Simulation summary

Task: estimate the DFT-PBEsol result for cubic WIrCoCu (space group F-43m, No. 216).
Answer: mean magnitude of the group velocity on the Fermi surface 2.680 10⁵ m/s, spin polarisation in the vicinity of the Fermi level 53.63 %, elastic constant C11 274.6 GPa, elastic constant C12 288.9 GPa and elastic constant C44 127.5 GPa

Q: What does DFT-PBEsol give for orthorhombic Cd4HgS4Te (space group Imm2, No. 44)?
A: The incompressibility is 56 GPa.

Task: estimate the r²SCAN+SOC result for cubic TaAu3 (space group Fm-3m, No. 225).
Answer: mean atomic volume 17.2 Å³ per atom

Q: What does vdW-DF-cx give for monoclinic HfNb3N4 (space group C2/m, No. 12)?
A: The mean density of states in a window of roughly ±0.2 eV centred on E_F is 0.385 states/eV per atom.

Q: What does SevenNet-l3i5 (machine-learned potential) give for rhombohedral WHf3S4Se4 (space group R3m, No. 160)?
A: The mean atomic volume is 23.6 Å³ per atom.

Q: What does TASK give for monoclinic CaMg2S3 (space group C2/c, No. 15)?
A: The hole effective mass (harmonic mean over directions) is 0.610 m₀.

Q: What does PET-OMat-S (machine-learned potential) give for trigonal NiAg2CuAl4 (space group P3m1, No. 156)?
A: The elastic constant C44 is 31.89 GPa, the Poisson's ratio (Voigt–Reuss–Hill average) is 0.337, the longitudinal wave velocity of the polycrystalline aggregate is 5.157 km/s, the polycrystalline transverse sound velocity is 2.555 km/s and the Debye temperature (elastic) is 343.9 K.

Task: estimate the PET-OMAD-S (machine-learned potential) result for Tl2SbBi (space group P-4m2).
Answer: incompressibility 33 GPa

Task: estimate the r²SCAN+D3(BJ) result for trigonal Hf2Pt2S3Se5 (space group P3m1, No. 156) (uniaxial strain ε = -1% along [1-100]).
Answer: E_strain 0.990 meV atom⁻¹ and uniaxial tensile stress (negative in compression) -1.363 GPa

Q: What does DFT (r2SCAN) give for rhombohedral RbBrI6 (space group R-3m, No. 166)?
A: The ΔE_f is -0.66 eV per atom.

Task: estimate the WC result for cubic ScAgIn2 (space group Fm-3m, No. 225).
Answer: computed bandgap 0.00 eV

Task: estimate the DFT-PBEsol result for tetragonal NbVF6 (space group I4/mmm, No. 139).
Answer: computed bandgap 0.00 eV